diamond cubic Si [Fd-3m], vacancy of Si next to interstitial H, charge +1, C3v symmetry by HSE06 at r²SCAN's lattice => length of the H–Si bond at the defect center in a supercell of 64 lattice sites with single-k-point sampling 1.489 angstrom
α-quartz SiO2 [P3221], interstitial H, charge -1, C1 symmetry by HSE06 at r²SCAN's lattice => H-Si bond distance at the defect site 1.511 angstrom